r2SCAN meta-GGA run on Zn2SeTe (space group P3m1), uniaxially strained by -2.4% along [0001] finished: CBM effective mass = 0.14 m₀
PBE+D3(BJ) run on Ga3InSe3S (space group P3m1), (0001) plane strained biaxially by -2% finished: CBM effective mass = 0.14 m₀
revPBE+D3(BJ) run on Li4PCl (space group R-3m), (0001) plane strained biaxially by +1% finished: CBM effective mass = 0.37 m₀
DFT (PBE) run on CuGaW2O8 (space group P2) finished: CBM effective mass = 1.64 m₀
DFT (PBE) run on MgWO4 (space group I41/amd) finished: CBM effective mass = 1.81 m₀
DFT-LDA run on InSc4YN6 (space group Cm), uniaxially strained by -4.5% along [010] finished: CBM effective mass = 0.28 m₀
DFT (PBEsol) run on MgSiO3 (magnesium metasilicate) (space group C2/m), uniaxially strained by +0.75% along [010] finished: CBM effective mass = 0.42 m₀
r2SCAN meta-GGA run on TiZrMg2O6 (space group P4/mmm) finished: CBM effective mass = 0.33 m₀
DFT (PBEsol) run on Al2Ga2PAs3 (space group Cm), +2% [100] uniaxial strain, lateral dimensions fixed finished: CBM effective mass = 0.08 m₀
DFT (PBEsol) run on La3YO6 (space group Pm), -1% biaxial strain in the (001) plane finished: CBM effective mass = 1.19 m₀
DFT (PBEsol) run on HgMgSe2 (space group Pm), (001) plane strained biaxially by -0.5% finished: CBM effective mass = 0.07 m₀
GFN1-xTB (tight binding) run on 21R-silicon carbide, [0001], [1-100] shear strain component = +2.25% (remark: doubtful) finished: CBM effective mass = 0.59 m₀; vs measured: unstrained SiC (alpha, wurtzite, P63mc): electron mass 0.6 m_e (300 K)